Computed values

## barium scandium oxide (BaScO3) [Pm-3m, no. 221], tin at the scandium position (Sn(Sc)), 1 in 8
LDA results
DOS near EF (about ±0.4 eV): 0.914 states/eV per atom